Sc₂TeS₂ (Immm); r2SCAN+rVV10; dω/dP of the highest-frequency phonon: 8.3 cm-1/GPa; −d ln ω_max/d ln V: 1.34; minimum mode Grüneisen parameter for frequencies at or above 50 cm-1: -0.4; B: 54 GPa
langasite-type Sr₃Fe₃SbSi₂O₁₄; r2SCAN+U (remark: without LO-TO splitting); highest-frequency Γ mode without LO–TO splitting: 987 1/cm
Y2ZnRhO6 (P21/c); PBEsol+U; static dielectric constant ε_0: 23
BaSn₃O₄ (P6̄2c), temp. 300 K; r2SCAN meta-GGA; κ_lat (a axis): 1.9 W/m·K; LTC along the b-axis: 1.9 W/m·K; lattice thermal conductivity along [001]: 7.0 W/m·K